With r²SCAN, we obtain for an O atom (bonded to 2 In and 1 Ga; 2.93 Å from the defect) at an O vacancy (charge 0; the missing O was bonded to 3 In and 1 Zn; nearest metals In at 1.3 Å, In at 2.1 Å, Zn at 2.2 Å, In at 2.9 Å and Ga at 3.0 Å) in amorphous InGaZnO4 (remark: such values missed their lab check; a learned potential made the glass) a quadrupole coupling C_Q of ¹⁷O of 5.19 MHz and a field-gradient asymmetry η of 0.72.